First-principles data

1. ScSbF₆ in P1, triclinic: r2SCAN+rVV10 volume 16 Å³ per atom
2. TiCuSi₂ in P4/nmm, tetragonal: r²SCAN volume 14 Å³ per atom